Computed values

amorphous HfO2 with 6.7 OH per nm², N atom (bonded to 2 C and Mo, and to Hf of the surface) of intact adsorbed Mo(NMe2)4, coverage 0.84 per nm² by HSE06 ΔSCF on r2SCAN+rVV10 geometries (remark: not checked against measurements; one small patch, and a learned potential made the glass; a lower magnetic state wasn't used; at best metastable, as a reacted form is lower) => core-level N 1s binding-energy shift (relative to N bonded to 2 C and Mo in gaseous Mo(NMe2)4) -0.84 eV
substitutional boron on an nickel site in a-Ni60Nb40, mean over sites by DFT (r2SCAN) (remark: not checked against measurements; a learned potential made the glass; only 2 sites gave a value; sites were chosen for an easy hop of the host's atom) => barrier to hop into a neighbouring Ni vacancy 0.49 eV
amorphous indium gallium oxide with an atomic In:Ga ratio of 3:1, In atom (bonded to 6 O; 2.61 Å from the defect) at interstitial H (charge -1; as a hydroxyl; nearest metals In at 2.6 Å, In at 2.6 Å, In at 2.7 Å, In at 2.7 Å and In at 3.1 Å) by DFT (r2SCAN) (remark: such values missed their lab check, which had only other elements; a learned potential made the glass; metals trap two of the electrons, and in HSE06 such forms are almost never as stable as charge +1; includes a lasting rearrangement of the glass) => quadrupole coupling C_Q of ¹¹⁵In -65 MHz, field-gradient asymmetry η 0.21
transition state of the gas-phase abstraction Rh(EtCp)(chd) + CH3 → Rh(cyclo[C(CH2CH2)CHCHCHCH])(chd) + CH4, doublet path; chd: 1,3-cyclohexadiene by ωB97X-D3(BJ) => magnitude of the imaginary frequency 1851 cm-1, total Hirshfeld charge on the first reactant's atoms 0.03 e, net spin population on the first reactant's atoms 0.51
gaseous Ru(CO)3(PMe3), name: tricarbonyl(trimethylphosphine)ruthenium by binary-encounter-Bethe (BEB) theory on G0W0 levels//ωB97X-D3(BJ) (remark: not checked against measurements) => electron-impact ionization rate coefficient (Maxwellian electrons, kT = 2 eV) 1.5e-15 m³/s, electron-impact ionization rate coefficient (Maxwellian electrons, kT = 3 eV) 8.7e-15 m³/s, electron-impact ionization rate coefficient (Maxwellian electrons, kT = 5 eV) 4.5e-14 m³/s, electron-impact ionization rate coefficient (Maxwellian electrons, kT = 10 eV) 2.1e-13 m³/s
amorphous indium zinc oxide with an atomic In:Zn ratio of 1:1, O atom (neighbours Zn at 1.91 Å (which has 4 O), Zn at 2.00 Å (4 O), Zn at 2.01 Å (4 O), In at 2.13 Å (4 O); 2.89 Å from the defect) at an O vacancy (charge 0; the missing O was bonded to 1 In and 2 Zn; nearest metals Zn at 1.4 Å, Zn at 1.7 Å, In at 1.9 Å, Zn at 3.4 Å and Zn at 3.5 Å) by HSE06 on r2SCAN geometries (remark: such values missed their lab check; a learned potential made the glass) => quadrupole coupling C_Q of ¹⁷O -1.66 MHz, field-gradient asymmetry η 0.42
AlH3Cl* + ZrCl3* → ZrHCl3* + AlH2Cl* on the Al-terminated D023 ZrAl3(110) surface by harmonic transition-state theory on r2SCAN+rVV10//rev-vdW-DF2 (remark: the same calculation in rev-vdW-DF2 missed its lab check on barriers) => log10 of the forward rate constant in s⁻¹ (200 °C, per site at unit coverages) 12.9, log10 of the forward rate constant in s⁻¹ (300 °C, per site at unit coverages) 13.0, log10 of the forward rate constant in s⁻¹ (400 °C, per site at unit coverages) 13.0, log10 of the backward rate constant in s⁻¹ (300 °C, per site at unit coverages) 5.0
reaction MoH2Cp2* → MoHCp2* + H* on Mo(110) precovered with 11.4 H per nm², 1.75 nm² cell by rev-vdW-DF2 (remark: this method missed its lab check on clean surfaces' barriers; an adsorbate's ring lies on the surface, and has nearly left its metal; an adsorbed state may be short-lived) => activation barrier from the adsorbed reactant 0.14 eV